DFT results

DFT-r2SCAN predicts that iridium-193 Mössbauer spectra of tetragonal Mg4IrPt3 [P4/mmm] has an Ir Mössbauer ΔE_Q of 0.77 mm/s, a main component V_zz of the EFG tensor at Ir of 4.99 ×10²¹ V/m² and a quadrupole asymmetry parameter for iridium of 0.00.
DFT-r2SCAN predicts that gold-197 Mössbauer spectra of tetragonal Sr2Pd3AuGe4 [P-4m2] has an Au Mössbauer ΔE_Q of 0.77 mm/s, a main component V_zz of the EFG tensor at Au of 7.27 ×10²¹ V/m² and a quadrupole asymmetry parameter for gold of 0.00.
DFT-r2SCAN gives the 197Au Mössbauer spectrum of La2AuAl7 [P-4m2] an Au Mössbauer ΔE_Q of -1.42 mm/s, a main component V_zz of the EFG tensor at Au of -13.4 ×10²¹ V/m² and a quadrupole asymmetry parameter for gold of 0.00.
DFT-r2SCAN gives gold-197 Mössbauer spectra of tetragonal SrAuGa3 [I4mm] an Au Mössbauer ΔE_Q of -0.98 mm/s, a main component V_zz of the EFG tensor at Au of -9.20 ×10²¹ V/m² and a quadrupole asymmetry parameter for gold of 0.00.
DFT-r2SCAN gives iridium-193 Mössbauer spectra of orthorhombic Pb2FeIrO8 [Cmmm] an Ir Mössbauer ΔE_Q of 3.21 mm/s, a main component V_zz of the EFG tensor at Ir of 20.4 ×10²¹ V/m² and a quadrupole asymmetry parameter for iridium of 0.35.
r2SCAN+rVV10 predicts that iridium-193 Mössbauer spectra of monoclinic La6IrSe3S2 [C2/m] has an Ir Mössbauer ΔE_Q of -3.77 mm/s, a main component V_zz of the EFG tensor at Ir of -22.6 ×10²¹ V/m² and a quadrupole asymmetry parameter for iridium of 0.70.
DFT-r2SCAN predicts that the 193Ir Mössbauer spectrum of CaIrSiN [P4/nmm] has an Ir Mössbauer ΔE_Q of 5.25 mm/s, a main component V_zz of the EFG tensor at Ir of 34.1 ×10²¹ V/m² and a quadrupole asymmetry parameter for iridium of 0.00.
DFT-r2SCAN gives the 197Au Mössbauer spectrum of LaAuO2 [R-3m] an Au Mössbauer ΔE_Q of -4.66 mm/s, a main component V_zz of the EFG tensor at Au of -44.0 ×10²¹ V/m² and a quadrupole asymmetry parameter for gold of 0.00.
DFT-r2SCAN predicts that the 197Au Mössbauer spectrum of Sr2Au [Pnma] has an Au Mössbauer ΔE_Q of -0.77 mm/s, a main component V_zz of the EFG tensor at Au of -6.34 ×10²¹ V/m² and a quadrupole asymmetry parameter for gold of 0.95.
DFT-r2SCAN predicts that gold-197 Mössbauer spectra of orthorhombic PdAu [Pmma] has an Au Mössbauer ΔE_Q of 0.14 mm/s, a main component V_zz of the EFG tensor at Au of 1.20 ×10²¹ V/m² and a quadrupole asymmetry parameter for gold of 0.86.
DFT-r2SCAN predicts that gold-197 Mössbauer spectra of tetragonal Pt2AuZn5 [I4/mmm] has an Au Mössbauer ΔE_Q of -1.11 mm/s, a main component V_zz of the EFG tensor at Au of -10.5 ×10²¹ V/m² and a quadrupole asymmetry parameter for gold of 0.00.
DFT-r2SCAN gives iridium-193 Mössbauer spectra of tetragonal Hf2Fe2Ir2ZnAl [P-4m2] an Ir Mössbauer ΔE_Q of 0.51 mm/s, a main component V_zz of the EFG tensor at Ir of 3.25 ×10²¹ V/m² and a quadrupole asymmetry parameter for iridium of 0.38.
DFT-r2SCAN predicts that the 197Au Mössbauer spectrum of Ta6Mo5Au [Immm] has an Au Mössbauer ΔE_Q of 0.39 mm/s, a main component V_zz of the EFG tensor at Au of 3.66 ×10²¹ V/m² and a quadrupole asymmetry parameter for gold of 0.10.
DFT-r2SCAN gives iridium-193 Mössbauer spectra of tetragonal Ni5Ir2GaSi2 [P4/mbm] an Ir Mössbauer ΔE_Q of -1.94 mm/s, a main component V_zz of the EFG tensor at Ir of -11.2 ×10²¹ V/m² and a quadrupole asymmetry parameter for iridium of 0.89.
r2SCAN+rVV10 gives the 197Au Mössbauer spectrum of AuH3SI3 [Pc] an Au Mössbauer ΔE_Q of -2.06 mm/s, a main component V_zz of the EFG tensor at Au of -19.2 ×10²¹ V/m² and a quadrupole asymmetry parameter for gold of 0.24.
r2SCAN+rVV10 predicts that the 197Au Mössbauer spectrum of AuTaTe5 [Cmcm] has an Au Mössbauer ΔE_Q of 0.97 mm/s, a main component V_zz of the EFG tensor at Au of 8.76 ×10²¹ V/m² and a quadrupole asymmetry parameter for gold of 0.50.
DFT-r2SCAN gives iridium-193 Mössbauer spectra of cubic Ta4Ir2N [Fd-3m] an Ir Mössbauer ΔE_Q of 1.80 mm/s, a main component V_zz of the EFG tensor at Ir of 11.7 ×10²¹ V/m² and a quadrupole asymmetry parameter for iridium of 0.00.
DFT-r2SCAN gives gold-197 Mössbauer spectra of monoclinic VAuGa [C2/m] an Au Mössbauer ΔE_Q of -2.23 mm/s, a main component V_zz of the EFG tensor at Au of -20.4 ×10²¹ V/m² and a quadrupole asymmetry parameter for gold of 0.41.
DFT-r2SCAN predicts that iridium-193 Mössbauer spectra of orthorhombic Sc3Mg2Ir [Cmmm] has an Ir Mössbauer ΔE_Q of 1.04 mm/s, a main component V_zz of the EFG tensor at Ir of 6.71 ×10²¹ V/m² and a quadrupole asymmetry parameter for iridium of 0.18.
DFT-r2SCAN gives iridium-193 Mössbauer spectra of rhombohedral La6RhIrPt2 [R3] an Ir Mössbauer ΔE_Q of -0.34 mm/s, a main component V_zz of the EFG tensor at Ir of -2.19 ×10²¹ V/m² and a quadrupole asymmetry parameter for iridium of 0.00.
DFT-r2SCAN predicts that iridium-193 Mössbauer spectra of tetragonal Mn2IrGa [P4/mmm] has an Ir Mössbauer ΔE_Q of -3.72 mm/s, a main component V_zz of the EFG tensor at Ir of -24.1 ×10²¹ V/m² and a quadrupole asymmetry parameter for iridium of 0.00.
DFT-r2SCAN gives gold-197 Mössbauer spectra of rhombohedral AuIn3Sn2S8 [R3m] an Au Mössbauer ΔE_Q of -0.54 mm/s, a main component V_zz of the EFG tensor at Au of -5.09 ×10²¹ V/m² and a quadrupole asymmetry parameter for gold of 0.00.
DFT-r2SCAN gives gold-197 Mössbauer spectra of rhombohedral Ba6IrPd2Au [R3] an Au Mössbauer ΔE_Q of -0.85 mm/s, a main component V_zz of the EFG tensor at Au of -8.03 ×10²¹ V/m² and a quadrupole asymmetry parameter for gold of 0.00.
DFT-r2SCAN predicts that the 193Ir Mössbauer spectrum of Mg2NbIr2 [Cmmm] has an Ir Mössbauer ΔE_Q of 0.88 mm/s, a main component V_zz of the EFG tensor at Ir of 5.52 ×10²¹ V/m² and a quadrupole asymmetry parameter for iridium of 0.43.
DFT-r2SCAN predicts that gold-197 Mössbauer spectra of monoclinic Sr4AuIn [C2/c] has an Au Mössbauer ΔE_Q of 1.57 mm/s, a main component V_zz of the EFG tensor at Au of 14.6 ×10²¹ V/m² and a quadrupole asymmetry parameter for gold of 0.27.
DFT-r2SCAN gives the 193Ir Mössbauer spectrum of La6IrPt3 [P21/c] an Ir Mössbauer ΔE_Q of 2.36 mm/s, a main component V_zz of the EFG tensor at Ir of 15.2 ×10²¹ V/m² and a quadrupole asymmetry parameter for iridium of 0.15.
DFT-r2SCAN predicts that gold-197 Mössbauer spectra of hexagonal YPd3AuB [P6/mmm] has an Au Mössbauer ΔE_Q of -2.60 mm/s, a main component V_zz of the EFG tensor at Au of -24.5 ×10²¹ V/m² and a quadrupole asymmetry parameter for gold of 0.00.
DFT-r2SCAN predicts that iridium-193 Mössbauer spectra of hexagonal SmIr3B2 [P6/mmm] has an Ir Mössbauer ΔE_Q of 2.32 mm/s, a main component V_zz of the EFG tensor at Ir of 14.5 ×10²¹ V/m² and a quadrupole asymmetry parameter for iridium of 0.47.
DFT-r2SCAN predicts that iridium-193 Mössbauer spectra of orthorhombic Nb3Co3Ir2 [Pmmm] has an Ir Mössbauer ΔE_Q of 1.06 mm/s, a main component V_zz of the EFG tensor at Ir of 6.25 ×10²¹ V/m² and a quadrupole asymmetry parameter for iridium of 0.80.
DFT-r2SCAN gives the 197Au Mössbauer spectrum of Sr2Ir3AuGa4 [P-4m2] an Au Mössbauer ΔE_Q of 2.66 mm/s, a main component V_zz of the EFG tensor at Au of 25.1 ×10²¹ V/m² and a quadrupole asymmetry parameter for gold of 0.00.
DFT-r2SCAN predicts that the 193Ir Mössbauer spectrum of CaIrPdGa2 [P4/nmm] has an Ir Mössbauer ΔE_Q of -1.81 mm/s, a main component V_zz of the EFG tensor at Ir of -11.7 ×10²¹ V/m² and a quadrupole asymmetry parameter for iridium of 0.00.
DFT-r2SCAN gives gold-197 Mössbauer spectra of orthorhombic La2Au [Cmc21] an Au Mössbauer ΔE_Q of 2.04 mm/s, a main component V_zz of the EFG tensor at Au of 18.4 ×10²¹ V/m² and a quadrupole asymmetry parameter for gold of 0.53.